Calculated properties

Calculations on Sr2RhSb2 in C2/m with r2SCAN+rVV10 yield an electronic density of states at the Fermi level N(E_F) of 0.62 per eV per atom.
Calculations on SrTlF5 in C2/c, No. 15 with r2SCAN with spin–orbit coupling yield a spin splitting ΔE_VB of 0.00 meV, a valence-band spin-splitting coefficient α of 0.00 eV Å, a spin-splitting energy ΔE (CB) of 0.00 meV and a spin-splitting parameter α of the conduction band of 0.00 eV Å.
Calculations on Zr2Sc7 in P-31m, No. 162 with r2SCAN yield a largest on-site spin moment (sphere-integrated) of 0.09 μ_B.
Calculations on In2AuSe in Cmc2_1, No. 36 with HSE06 yield a calculated band gap in the presence of spin-orbit coupling of 0.00 eV.